Simulation summary

With r2SCAN, we obtain for tetragonal BaHf5Sn3 (P4/mmm) an atomic volume of 25.5 Å3/atom.
Calculations on monoclinic Li2Ca2NdYF12(100) (Pc) with r2SCAN yield a surface energy γ of 0.70 J/m^2.
With r2SCAN+rVV10, we obtain for orthorhombic RhVS3 (Pnma) an atomic volume of 16.1 Å3/atom.
Calculations on tetragonal Hf3Ti2Co2Pd13 (P4/mmm) with PBEsol+DMFT at 600 K with a fixed double counting, paramagnetic yield a paramagnetic DMFT band gap of 0.0 eV, a m*/m_DFT from DMFT of 1.56, a Sommerfeld coefficient γ per formula unit from DMFT of 28.4 mJ/(mol K²), a largest single-axis instantaneous local moment from dynamical mean-field theory of 1.61 μB and a largest dynamically screened local magnetic moment along a single axis in the paramagnetic phase (DMFT) of 0.46 μB.
Calculations on monoclinic Mn2PdBi2 (P2/m) with r2SCAN+rVV10 yield a largest atomic magnetic moment of 3.98 μB, a μ0M of 0.00 T, a magnitude of the spin polarisation of the Fermi-level density of states of 0.00 % and a magnetic energy difference ΔE = E_other − EFM (lowest-energy other order) of -248 meV per magnetic atom.
With r2SCAN, we obtain for tetragonal Hf3Co4Pd2In3(101) (I4/mmm) a surface energy γ of 1.99 J/m^2.
Calculations on rock salt magnesium selenide with DD-RSH-CAM with spin-orbit coupling yield a calculated difference between the lowest direct and fundamental band gaps (E_dir − Eg) in DD-RSH-CAM of 0.99 eV.
With r2SCAN, we obtain for orthorhombic LuNbO3 (Immm) a net magnetization of 0.00 μB/atom.
With r2SCAN, we obtain for trigonal NiAl3Ge3 (P-3m1) a ρ of 4.44 g cm⁻³, a signed distance to the hull of all other phases (positive above) of 48 meV/atom, an energy of cohesion of 4.05 eV per atom and a D(EF) of 0.18 per eV per atom.
With r2SCAN, we obtain for tetragonal Cr2Pd2Pt (I4/mmm) a shear modulus of 88 GPa and a Young's modulus of 225 GPa.
With r2SCAN+rVV10, we obtain for CTeO5 (C2/c) a ρ of 5.14 g cm⁻³, a signed distance to the hull of all other phases (positive above) of 214 meV/atom and an energy of cohesion of 4.45 eV per atom.
Calculations on monoclinic Zr5GaBi (Pm) with r2SCAN (remark: the magnetic order is undecided) yield a largest atomic magnetic moment of 0.23 μB, a μ0M of 0.01 T, a magnitude of the spin polarisation of the Fermi-level density of states of 2 % and a magnetic energy difference ΔE = E_other − EFM (lowest-energy other order) of 0.0 meV per magnetic atom.